Calculated properties

Calculations on TiCr5Al2 in P-4m2 (on the lattice of TiCr5Ga2) with r2SCAN yield a mean bond length between the Al site and its 12 nearest neighbours of 2.588 Å.